{"formula": "La2O(CN2)2", "sg": "C2/c", "xc": "r2SCAN+rVV10", "enthalpy of formation [eV per atom]": -1.52}
{"formula": "Sm2O2S (samarium oxysulfide)", "sg": "P-3m1", "xc": "a thermal average over PBEsol's bands (fitted to HSE06's)", "n-type conductivity effective mass from HSE06 bands [m_0]": 0.649, "hole transport effective mass m*σ from HSE06 bands [m_0]": 1.187}